## TiNi4Ga [Cmmm, #65], using the ScNi4Ga cell parameters
r²SCAN results
mean density of states in a window of roughly ±0.2 eV centred on E_F: 0.804 states/eV per atom
directionally averaged bare plasma frequency: 4.199 eV
direction-averaged resistivity scaling figure of merit (ρ_0λ): 9.803 10⁻¹⁶ Ω m²

## In3BiTe4 [I4/mmm, #139]
HSE results
remark: doubtful
mean density of states in a window of roughly ±0.2 eV centred on E_F: 0.503 states/eV per atom

## YLiGa [P63/mmc], at 4 GPa
r2SCAN+SOC results
mean density of states in a window of roughly ±0.2 eV centred on E_F: 0.916 states/eV per atom

## A15 Cr3Ge, -3% equibiaxial strain in (001), other strain components zero
MS2 results
mean density of states in a window of roughly ±0.2 eV centred on E_F: 0.679 states/eV per atom
E_strained − E_unstrained: 45.18 meV atom⁻¹
mean biaxial stress (tension positive): -22.55 GPa

## Au3Cu [P4/mmm, #123]
HSE results
mean density of states in a window of roughly ±0.2 eV centred on E_F: 0.203 states/eV per atom

## WPtRh [P4/nmm, #129]
HSE results
mean density of states in a window of roughly ±0.2 eV centred on E_F: 0.595 states/eV per atom

## Ag2MnPbTe4 [I-42m, #121]
GGA-PBEsol results
mean density of states in a window of roughly ±0.2 eV centred on E_F: 0.438 states/eV per atom
spin polarization near the Fermi level: 40.66 %
Voigt–Reuss–Hill shear modulus: 6.33 GPa
Hill Young's modulus E_H: 18.10 GPa
C11: 49.90 GPa
C12: 42.02 GPa

## NbSi3CGe3 [Amm2, #38]
HSE results
mean density of states in a window of roughly ±0.2 eV centred on E_F: 0.309 states/eV per atom